Computed values

Pd₃Tl₂SeS (R3m) | HSE06 | stiffness matrix element C33: 76.62 GPa | stiffness matrix element C44: 16.53 GPa | Poisson's ratio (Hill): 0.411 | longitudinal acoustic velocity (polycrystalline average): 2.683 km/s | transverse elastic wave velocity in the polycrystal: 1.040 km/s | Θ_D (elastic): 128.0 K
Zr₃TiC₂Pb₂ (P3m1) | HSE06 | stiffness matrix element C33: 247.2 GPa | stiffness matrix element C44: 82.32 GPa | Poisson's ratio (Hill): 0.237 | longitudinal acoustic velocity (polycrystalline average): 5.246 km/s | transverse elastic wave velocity in the polycrystal: 3.080 km/s | Θ_D (elastic): 390.6 K
LaCoSb (I4₁md) | HSE06 (remark: doubtful: it relaxed to a cell whose proportions differ from the given one's by over 8%) | stiffness matrix element C33: 163.5 GPa | stiffness matrix element C44: 34.34 GPa | Poisson's ratio (Hill): 0.319 | longitudinal acoustic velocity (polycrystalline average): 4.284 km/s | transverse elastic wave velocity in the polycrystal: 2.208 km/s | Θ_D (elastic): 257.9 K
Ni₂CuGa (P4/mmm) | PBEsol | stiffness matrix element C33: 241.5 GPa | stiffness matrix element C44: 126.0 GPa | Poisson's ratio (Hill): 0.309 | longitudinal acoustic velocity (polycrystalline average): 5.707 km/s | transverse elastic wave velocity in the polycrystal: 3.000 km/s | Θ_D (elastic): 445.8 K
Rb₂CdTiO₄ (I4̄) | r2SCAN | stiffness matrix element C33: 41.33 GPa | stiffness matrix element C44: 18.66 GPa | Poisson's ratio (Hill): 0.360 | longitudinal acoustic velocity (polycrystalline average): 3.898 km/s | transverse elastic wave velocity in the polycrystal: 1.825 km/s | Θ_D (elastic): 230.9 K
Co₂Ga₂Sn (P3̄m1) | PBEsol | stiffness matrix element C33: 291.7 GPa | stiffness matrix element C44: 50.05 GPa | Poisson's ratio (Hill): 0.313 | longitudinal acoustic velocity (polycrystalline average): 5.165 km/s | transverse elastic wave velocity in the polycrystal: 2.696 km/s | Θ_D (elastic): 367.0 K
CdZn3Te4 (I-42m) | PBEsol | stiffness matrix element C33: 65.95 GPa | stiffness matrix element C44: 28.13 GPa | Poisson's ratio (Hill): 0.310 | longitudinal acoustic velocity (polycrystalline average): 3.624 km/s | transverse elastic wave velocity in the polycrystal: 1.903 km/s | Θ_D (elastic): 205.2 K
HfTi₄W₅ (P4/mmm) | r2SCAN | stiffness matrix element C33: 241.3 GPa | stiffness matrix element C44: 42.51 GPa | Poisson's ratio (Hill): 0.406 | longitudinal acoustic velocity (polycrystalline average): 4.316 km/s | transverse elastic wave velocity in the polycrystal: 1.714 km/s | Θ_D (elastic): 227.7 K
NbPt₄Se₈Te₂ (P3m1) | rVV10 | stiffness matrix element C33: 38.32 GPa | stiffness matrix element C44: 20.55 GPa | Poisson's ratio (Hill): 0.270
HfCuSi₂ (P4/nmm) | PBEsol | stiffness matrix element C33: 207.0 GPa | stiffness matrix element C44: 122.3 GPa | Poisson's ratio (Hill): 0.229 | longitudinal acoustic velocity (polycrystalline average): 5.740 km/s | transverse elastic wave velocity in the polycrystal: 3.404 km/s | Θ_D (elastic): 457.3 K
Zr₂RuNiBi₂ (I4̄2d) | LC-ωPBE | stiffness matrix element C33: 278.0 GPa | stiffness matrix element C44: 77.70 GPa | Poisson's ratio (Hill): 0.278 | longitudinal acoustic velocity (polycrystalline average): 5.062 km/s | transverse elastic wave velocity in the polycrystal: 2.808 km/s | Θ_D (elastic): 342.3 K
Ca₂Li₂STeF₂ (P4mm) | vdW-DF3-opt1 | stiffness matrix element C33: 83.04 GPa | stiffness matrix element C44: 28.28 GPa | Poisson's ratio (Hill): 0.260 | longitudinal acoustic velocity (polycrystalline average): 5.198 km/s | transverse elastic wave velocity in the polycrystal: 2.962 km/s | Θ_D (elastic): 379.1 K
Zn₂SeO (P4̄m2) | HSE06 | stiffness matrix element C33: 98.50 GPa | stiffness matrix element C44: 39.24 GPa | Poisson's ratio (Hill): 0.335 | longitudinal acoustic velocity (polycrystalline average): 4.939 km/s | transverse elastic wave velocity in the polycrystal: 2.459 km/s | Θ_D (elastic): 321.8 K
Nb8In (I4/mmm) | PBEsol | stiffness matrix element C33: 253.7 GPa | stiffness matrix element C44: 54.15 GPa | Poisson's ratio (Hill): 0.385 | longitudinal acoustic velocity (polycrystalline average): 5.074 km/s | transverse elastic wave velocity in the polycrystal: 2.192 km/s | Θ_D (elastic): 281.6 K
CoNiAg2 (P-6m2) | PBEsol | stiffness matrix element C33: 255.6 GPa | stiffness matrix element C44: 42.71 GPa | Poisson's ratio (Hill): 0.339 | longitudinal acoustic velocity (polycrystalline average): 4.827 km/s | transverse elastic wave velocity in the polycrystal: 2.380 km/s | Θ_D (elastic): 332.4 K
Zn2SbTi3O8 (R-3m), on the lattice of Zn2SbNi3O8 | PBEsol | stiffness matrix element C33: 383.5 GPa | stiffness matrix element C44: 35.09 GPa | Poisson's ratio (Hill): 0.417 | longitudinal acoustic velocity (polycrystalline average): 6.995 km/s | transverse elastic wave velocity in the polycrystal: 2.637 km/s | Θ_D (elastic): 406.0 K
K₂Na₂PoS (P4/nmm) | PBEsol | stiffness matrix element C33: 33.11 GPa | stiffness matrix element C44: 8.38 GPa | Poisson's ratio (Hill): 0.289 | longitudinal acoustic velocity (polycrystalline average): 3.135 km/s | transverse elastic wave velocity in the polycrystal: 1.707 km/s | Θ_D (elastic): 180.7 K
SiGe (P3m1) | LDA | stiffness matrix element C33: 194.1 GPa | stiffness matrix element C44: 52.10 GPa | Poisson's ratio (Hill): 0.209 | empirical Vickers hardness estimate: 9.353 GPa | longitudinal acoustic velocity (polycrystalline average): 6.437 km/s | transverse elastic wave velocity in the polycrystal: 3.902 km/s
Hf₆ZrTiN₂ (P4/mmm) | PBEsol | stiffness matrix element C33: 258.2 GPa | stiffness matrix element C44: 99.27 GPa | Poisson's ratio (Hill): 0.262 | longitudinal acoustic velocity (polycrystalline average): 4.845 km/s | transverse elastic wave velocity in the polycrystal: 2.751 km/s | Θ_D (elastic): 351.1 K
Ta₂TiMo₅ (I4/mmm) | r2SCAN | stiffness matrix element C33: 392.2 GPa | stiffness matrix element C44: 59.40 GPa | Poisson's ratio (Hill): 0.354 | longitudinal acoustic velocity (polycrystalline average): 5.419 km/s | transverse elastic wave velocity in the polycrystal: 2.579 km/s | Θ_D (elastic): 342.0 K
K₂HfTaO₆ (P4/mmm) | r2SCAN | stiffness matrix element C33: 396.9 GPa | stiffness matrix element C44: 78.64 GPa | Poisson's ratio (Hill): 0.254 | longitudinal acoustic velocity (polycrystalline average): 6.941 km/s | transverse elastic wave velocity in the polycrystal: 3.984 km/s | Θ_D (elastic): 553.9 K
CaZn₂Ga (R3̄m) | r2SCAN | stiffness matrix element C33: 66.23 GPa | stiffness matrix element C44: 20.65 GPa | Poisson's ratio (Hill): 0.281 | longitudinal acoustic velocity (polycrystalline average): 4.236 km/s | transverse elastic wave velocity in the polycrystal: 2.339 km/s | Θ_D (elastic): 282.9 K
InAl3P3As (P3m1), on the lattice of GaAl3P3As | PBEsol | stiffness matrix element C33: 180.1 GPa | stiffness matrix element C44: 29.41 GPa | Poisson's ratio (Hill): 0.331 | longitudinal acoustic velocity (polycrystalline average): 6.416 km/s | transverse elastic wave velocity in the polycrystal: 3.224 km/s | Θ_D (elastic): 390.3 K
SnSi₇ (P4̄m2) | r2SCAN | stiffness matrix element C33: 150.4 GPa | stiffness matrix element C44: 71.26 GPa | Poisson's ratio (Hill): 0.220 | empirical Vickers hardness estimate: 9.106 GPa | longitudinal acoustic velocity (polycrystalline average): 7.463 km/s | transverse elastic wave velocity in the polycrystal: 4.472 km/s